Simulation summary

1. Ca3Bi2 in R-3: DFT (r2SCAN) ΔH_f -1.05 eV per atom; vs observed: Ca3Bi2 (phase not stated): formation enthalpy = -528 kJ/mol
2. CuIr2Y2 in Immm, No. 71: LAK (remark: doubtful: it includes the strain energy of another functional's geometry) ΔH_f -0.76 eV per atom
3. Tl2ZrCl4I2 in C2/m: SOGGA (remark: doubtful: it includes the strain energy of another functional's geometry) ΔH_f -1.31 eV per atom
4. Cd2Cs2Po2S in C2/m, No. 12: hybrid DFT (HSE06) ΔH_f -0.87 eV per atom
5. Hf2N4NbZr in P3m1, No. 156: r2SCAN+rVV10 ΔH_f -1.84 eV per atom
6. Nb4VW3Al4 in P2/m: N12 ΔH_f -0.13 eV per atom
7. AuI3Rb4 in Cmmm, No. 65: DFT (r2SCAN) ΔH_f -1.44 eV per atom
8. NaLaOsH6 in F-43m: DFT (r2SCAN) ΔH_f -0.59 eV per atom
9. SnV in P2_13, No. 198: DFT (r2SCAN) ΔH_f 0.12 eV per atom
10. MnSbSnSr in Cmcm, No. 63: DFT (r2SCAN) ΔH_f -0.49 eV per atom
11. GaNScY2 in P4/mmm, No. 123: r2SCAN+SOC ΔH_f -1.18 eV per atom
12. Ba2IrNi in R3m, No. 160: rVV10 ΔH_f -0.20 eV per atom
13. Ag2In2SSe4Zn in Cm, No. 8: DFT (PBEsol) ΔH_f -0.43 eV per atom
14. AgGdTe2 in P-42_1m, No. 113: MACE-MPA-0+D3(BJ) (machine-learned potential) ΔH_f -0.93 eV per atom
15. BiLaMnO6 in P312, No. 149: DFT (PBEsol) (remark: not the ground state) ΔH_f -1.95 eV per atom
16. Ge3Sb2SeTe5 in R3m, No. 160: vdW-DF3-opt1 ΔH_f -0.10 eV per atom